Compound; Space group; System; Functional; Remark; Result
InGaZnO4 (amorphous); -; "O atom (bonded to 1 In, 1 Ga and 1 Zn; to 2 In and 1 Ga without the defect; 3.29 Å from the defect) at an O vacancy (charge +2; the missing O was bonded to 3 In and 1 Zn; nearest metals Zn at 1.7 Å, In at 2.2 Å, In at 2.3 Å, Ga at 3.1 Å and Ga at 3.3 Å)"; DFT (r2SCAN); "not checked against measurements; a learned potential made the glass; includes a lasting rearrangement of the glass; without the cell's charged background, about 0.2 eV higher per unit of positive charge; with the core hole its sign may differ"; "initial-state O 1s core-level binding energy shift relative to the O average in the defect-free film -0.24 eV; change in the atom's initial-state O 1s binding energy on introducing the defect -0.14 eV"
an isolated pair of neutral Ca and Cs atoms; -; lowest electronic state found, spin-unrestricted; scalar-relativistic r2SCAN; -; "expectation value of S² at a separation of 3.25 Å 0.93; expectation value of S² at a separation of 3.5 Å 0.94; expectation value of S² at a separation of 3.75 Å 0.80; expectation value of S² at a separation of 4 Å 0.80"
aqueous oxidation of the Si-Si bond of SiH2(OH)-Si(GeH3)3 (a cluster model of SiGe) by peracetic acid; -; 3 extra explicit H2O, [etchant] = 1 M, multistep oxidation pathway; ωB97M-V/C-PCM//B3LYP-D4; "this method missed its lab check; in ωB97M-V/SMD it lies below a neighboring minimum, so is no barrier from that side"; Gibbs free energy of the first transition state (Si-O bond formation and 2 H transfers) relative to the separated reactants at 25 °C 85.7 kJ mol⁻¹
Sr adatom on free-standing single-layer hexagonal BN with a four-atom vacancy (one N plus its three nearest neighbours) and 6 O-substituted rim atoms; -; -; r2SCAN+rVV10; this method missed its lab check; "E_bind at the most favourable binding site, free-atom reference, positive when bound 1.41 eV; E_f at the lowest-energy site (μ_Sr = bulk Sr) 0.57 eV; most favourable site energy, adatom on the perfect sheet taken as zero -1.19 eV"
aqueous reaction HOOCCOOH + Zn(OH)(OSn(OH)3)(H2O)2 → Zn(OH)(OC(O)(C(O)(OH)))(H2O)2 + Sn(OH)4; -; 1 mol dm⁻³ in pure water, undissociated forms, no explicit solvent; ωB97M-V/SMD//B3LYP-D4; checked against only a few measurements; "reaction free energy at 25 °C -72.2 kJ mol⁻¹; reaction electronic energy -53.6 kJ mol⁻¹"
aqueous silicon–hydrogen bond oxidation in the SiH(SiH3)2–H cluster model of Si with ClO⁻ as the oxidant; -; concerted oxidation pathway, an alternative to the lowest one located, 3 additional explicit waters, etchant concentration 1 mol/L; ωB97M-V/SMD//B3LYP-D4; this method missed its lab check; overall free-energy barrier ΔG‡ (25 °C, largest climb from the reactants or any earlier minimum) 100.2 kJ mol⁻¹
reaction TiCp2* → Ti(Cp)* + (Cp)* on Si-terminated C54-TiSi2(111); -; -; rev-vdW-DF2; DFT didn't follow the whole path; "length of the breaking Ti-C bond in the transition state 2.38 Å; absolute value of the transition-state imaginary frequency, frozen slab 34 cm^-1; q_Bader(ads) at the TS 0.42 e; ZPE correction to the forward barrier -0.05 eV"
initially bare monoclinic HfO2(-111), after adsorbing 1.5 HCl per nm²; -; 1.31 nm² cell; r2SCAN+rVV10; from a provisional projection; "initial-state average ICOHP of the back bonds to O left unbroken, for surface Hf that gains 1 added Cl neighbours -4.89 eV; ICOHP_avg,after of retained Hf–O back bonds for surface Hf coordinated by 1 added Cl -4.31 eV"
gaseous Si(iPr)3; -; name: triisopropylsilicon; ωB97M-V without VV10//ωB97X-D3(BJ); -; dipole moment μ 0.68 D
porous OSG low-k dielectric (SiCOH) with Si:CH3 = 3:2 (represented by Si27C18O45H54); -; reaction Si-O + HF → Si-F + H-O of one molecule with one Si-O bond, one typical bond, r = 1.63 Å, θ(Si–O–Si) = 133°, nearest neighbors of attacked Si: 3 O and 1 C, of leaving O: 2 Si; r2SCAN+rVV10; the glass is a bond-switching model; "ZPE correction to the energy of the reactant complex (relative to the isolated molecule and pristine glass) 0.08 eV; transition-state ΔZPE with respect to the free molecule and the bare glass 0.01 eV; ZPE-corrected minus uncorrected reaction energy (both measured from the free gas and the empty glass) 0.10 eV"
removal of one fluorine atom from an isolated MoF2Cl3 molecule to leave MoFCl3; -; -; ωB97M-V//ωB97X-D3(BJ); not checked against measurements; bond dissociation energy D_0 3.41 eV
gas-phase reaction Mo(O)Me4 → Mo(O)Me3 + Me; -; -; ωB97M(2)//PBE0-D3(BJ); -; BDE_298 149.1 kJ mol⁻¹
diamond cubic Si; -; Fe_i, overall spin moment 3 μB when the defect charge is +1, 2 μB when it is 0; DD-r2SCAN + one-dimensional multiphonon theory with HSE06 coupling; "this level is far from its measurements; from an extrapolated curve; other routes probably dominate; such values missed their lab check badly, and real capture can be far faster"; "direct nonradiative multiphonon electron capture cross section at T = 300 K, initial charge state +1 3.5e-22 cm²; σ_p(T = 300 K) for direct multiphonon capture of a hole at a defect of charge 0 6.6e-19 cm²"
hexagonal La2O3; P-3m1, no. 164; Si_La-V_O associate, most stable configuration of each charge state; DFT (r2SCAN); not checked against measurements; "relaxation volume ΔV_rel of the +2 charge state, Fermi energy at the valence band edge -0.5 Å3; defect relaxation volume in charge state +2 at E_F = E_CBM 0.1 Å3"
the reaction Rh(acac)* → Rh* + acac* on Si-terminated MnP-type RhSi(011) (axes b < a < c); -; acac: acetylacetonate; r2SCAN+rVV10//rev-vdW-DF2; "the same calculation in rev-vdW-DF2 missed its lab check; the saddle is mainly another motion than the bond's breaking"; activation energy from the adsorbed reactant 1.35 eV
hexagonal close-packed Zn; -; -; RPBE + Boltzmann transport with electron-phonon scattering; -; "electron-phonon resistivity at 295 K along [100] 7.32 uOhm cm; c-axis phonon-limited resistivity at 295 K 10.3 uOhm cm; 295 K lattice-scattering resistivity ρ_ph (harmonic mean over the three principal axes) 8.10 uOhm cm; carrier mean free path of the electrons at 295 K, as the ρλ product over the electron-phonon resistivity 11.9 nm"
gas-phase dissociative ionization e⁻ + ZnH(OiPr) → Zn(OiPr)⁺ + H + 2 e⁻; -; -; PBE0-D3(BJ)//ωB97X-D3(BJ); not checked against measurements; 0 K thermochemical threshold energy 11.33 eV
B4 ZnO; -; Ga_Zn-V_Zn associate, charge 0, spin 1/2, about C1 symmetry, nucleus: Zn with 4 O at 1.93 to 2.00 Å, 2.0 Å from the atom with the most spin; hybrid DFT (HSE06); the isotropic part lacks core polarization; "⁶⁷Zn isotropic hyperfine interaction A_iso -18.6 MHz; ⁶⁷Zn anisotropic hyperfine constant b (A∥ = a + 2b) -1.74 MHz"
orthorhombic (Pca2_1) Hf0.5Zr0.5O2(111) ferroelectric capacitor with Ru(0001) electrodes at zero bias; -; 6 cation planes thick, ordered alloy, hcp Ru strained to fit the film, abrupt single-domain model, polarization counted from cubic fluorite, with Ta in place of all the outermost cations and 1/2 O added for each outermost cation at its top interface, polarized away from the top interface; LDA on r2SCAN+rVV10 geometries; the same calculation in HSE06 missed its lab check; "E_C − E_F at the interface that the polarisation points away from 1.00 eV; n-type Schottky barrier with polarisation pointing towards the interface 1.73 eV; hole barrier Φ_h at the interface with negative bound polarization charge 2.98 eV; hole barrier height for polarization directed toward the interface 2.25 eV"
a-InGaO (In:Ga = 3:1); -; O atom (bonded to 2 In and 1 Ga at 1.92 to 2.14 Å), defect-free, melt-quenched sample 4; DFT (r2SCAN); "such values missed their lab check; a learned potential made the glass"; "¹⁷O quadrupole coupling constant (C_Q) 5.63 MHz; asymmetry parameter η of the electric field gradient tensor 0.09"
GaP; F-43m; Y on Ga's site at the coherent twin boundary on (111), a rotation twin, charge 0, relative to its site in the bulk; HSE06 on r2SCAN geometries (VASP); not checked against measurements; "relative defect energy ΔE at a hexagonal (h) site 1.2 Å from the fault mid-plane towards the anion-polar face -0.057 eV; site energy ΔE in a cubic stacking environment, 2.0 Å from the centre of the planar defect towards the cation-terminated face -0.116 eV"
reaction TiCl2(NH2)2(g) + e⁻ → TiCl(NH2)2⁺(g) + Cl(g) + 2e⁻; -; -; B2GP-PLYP-D3(BJ)//ωB97X-D3(BJ); not checked against measurements; 0 K thermochemical threshold energy 11.44 eV
CuAl2; I4/mcm, no. 140; bound N–vacancy pair, with the vacancy on the Al site,, nearest neighbors of N: 4 Al; r2SCAN+rVV10 on rescaled r2SCAN geometries; not checked against measurements; "vacancy trapping energy of interstitial nitrogen neglecting zero-point energy (positive when trapping is favorable) 0.24 eV; zero-point-corrected vacancy binding energy E_bind of interstitial N (ZPE from r2SCAN, positive when binding is favorable) 0.24 eV"
Ru(0001) with one hcp-bound O atom per four top-layer Ru atoms (2×2 periodicity); -; Zr atom (bonded to 4 N, and to O and Ru of the surface) of intact adsorbed Zr(NMe2)4, adsorbed at an areal density of 0.99/nm²; PBEsol ΔSCF on r2SCAN+rVV10 geometries; "its lab check passed, but had no case like this; its calibration, in a metal, may not carry over; less sure for a transition metal in a compound"; BE(Zr 3d5/2) relative to the Fermi edge with single-line experimental calibration 179.95 eV